ZnF2 adsorbed on Mo(110)
functional: rev-vdW-DF2
remark: an adsorbate has partly split; some starts fell apart, so it may be short-lived
d_min(Zn–Mo), adsorbate Zn to surface Mo: 2.64 Å
d_min(F–Mo), adsorbate F to surface Mo: 2.00 Å
longest Zn-F bond length in the adsorbate: 2.27 Å